pristine RuAl (110) facet, surface Ru atom (bonded to 6 Al and 4 Ru, and to O and C of the adsorbate; 0.1 Å above the adsorbate-free surface's top heavy atom; one of 2 alike) beside intact adsorbed CoCp(CO)2, areal coverage of 1.00 per square nanometer by r²SCAN ΔSCF on r²SCAN+rVV10 geometries (remark: its lab check passed, but had no case like this) => core-level Ru 3d5/2 binding-energy shift (relative to the substrate's own line) 0.21 eV, initial-state part of the Ru 3d5/2 shift (relative to the substrate's own line) 0.32 eV, final-state (screening) part of the Ru 3d5/2 shift (relative to the substrate's own line) -0.11 eV